Formula & Space group & Theory & Mixing energy relative to GaAlO$_{3}$ and InAlO$_{3}$ in the Cm structure [meV atom⁻¹] \\
\hline
monoclinic Al$_2$GaInO$_6$ & Cm & r²SCAN & 65.00 \\